Calculated properties

compound & space group & functional & remark & mixing energy relative to Ag$_{2}$In$_{2}$SeS$_{3}$ and Ag$_{2}$Al$_{2}$SeS$_{3}$ in the C2 structure [meV/atom] \\
\hline
Ag$_{2}$AlInSeS$_{3}$ & P1 & TPSSh & doubtful: it includes the strain energy of another functional's geometry & 1.297 \\